formula & symmetry & functional & result & experimental value \\
\hline
Sc2(SeO3)3 & P63/m & r²SCAN & mass density 3.51 g cm⁻³; ΔE vs. competing phases -32 meV/atom; E$_{coh}$ per atom 4.88 eV atom⁻¹ & - \\
antifluorite Rh$_{2}$As & - & r²SCAN & mass density 10.11 g cm⁻³; ΔE vs. competing phases -116 meV/atom; E$_{coh}$ per atom 5.11 eV atom⁻¹; Fermi-level density of states 0.34 per eV per atom & - \\
monoclinic Na$_{5}$Ca$_{2}$Al(PO$_{4}$)$_{4}$ & Cc, monoclinic & r²SCAN & mass density 2.85 g cm⁻³; ΔE vs. competing phases 3 meV/atom; E$_{coh}$ per atom 5.32 eV atom⁻¹ & - \\
B33 HfNi & Cmcm, orthorhombic & r²SCAN & mass density 12.32 g cm⁻³; ΔE vs. competing phases -75 meV/atom; E$_{coh}$ per atom 6.01 eV atom⁻¹; Fermi-level density of states 0.56 per eV per atom & - \\
tetragonal Sr$_{2}$Co$_{4}$GaSi$_{3}$ & P4mm, tetragonal & PBEsol & mass density 5.78 g cm⁻³; ΔE vs. competing phases 47 meV/atom; Fermi-level density of states 0.41 per eV per atom & - \\
post-perovskite Fe$_{2}$O$_{3}$ & Cmcm, orthorhombic & r2SCAN+U & mass density 5.55 g cm⁻³; ΔE vs. competing phases 176 meV/atom & Fe2O3 (hexagonal, R-3c): density = 5.24 g/cm³ \\
LaO$_6$RuSr$_2$ & #148 & r²SCAN & mass density 5.74 g cm⁻³; E$_{coh}$ per atom 5.71 eV atom⁻¹ & - \\
double perovskite Ca$_{2}$NiWO$_{6}$ & - & r2SCAN+U & mass density 6.05 g cm⁻³; ΔE vs. competing phases -3 meV/atom & - \\
trigonal SrMg$_{5}$Bi$_{4}$ & P$\bar{3}$m1, trigonal & r2SCAN+rVV10 & mass density 5.86 g cm⁻³; ΔE vs. competing phases 4 meV/atom; E$_{coh}$ per atom 2.65 eV atom⁻¹ & - \\
orthorhombic Er$_{3}$Ag$_{3}$Ga$_{8}$ & Immm, orthorhombic & r²SCAN & mass density 8.91 g cm⁻³; ΔE vs. competing phases -8 meV/atom; Fermi-level density of states 0.19 per eV per atom & - \\
Ca3Ag3Al8 & Immm & r²SCAN & mass density 3.88 g cm⁻³; ΔE vs. competing phases 30 meV/atom; E$_{coh}$ per atom 3.40 eV atom⁻¹; Fermi-level density of states 0.26 per eV per atom & - \\
monoclinic ZnCrF$_{5}$ & C2/c, monoclinic & r2SCAN+U & mass density 4.15 g cm⁻³; ΔE vs. competing phases 48 meV/atom & - \\
Na2B2Se7 & C2/c & r²SCAN & mass density 3.90 g cm⁻³; ΔE vs. competing phases -13 meV/atom; E$_{coh}$ per atom 3.44 eV atom⁻¹ & - \\
tetragonal SrRhZn$_{3}$ & P4/nmm, tetragonal & r²SCAN & mass density 6.24 g cm⁻³; ΔE vs. competing phases 4 meV/atom; E$_{coh}$ per atom 2.71 eV atom⁻¹; Fermi-level density of states 0.44 per eV per atom & - \\
tetragonal CuAlTe$_{2}$ & I$\bar{4}$2d, tetragonal & r2SCAN+rVV10 & mass density 5.31 g cm⁻³; ΔE vs. competing phases -32 meV/atom; E$_{coh}$ per atom 3.62 eV atom⁻¹ & density = 5.5 g/cm³ (chalcopyrite) \\
Sc2V2C3 & C2/m & r²SCAN & mass density 4.40 g cm⁻³; ΔE vs. competing phases -10 meV/atom; E$_{coh}$ per atom 6.41 eV atom⁻¹; Fermi-level density of states 0.52 per eV per atom & - \\